Simulation summary

Calculations on tin incorporated on the indium sublattice (Sn_{In}) (4-fold site) in TlSe-type indium monotelluride (1 in every 16 substituted) with HSE06 (remark: doubtful) yield a substitution energy of 1.09 eV.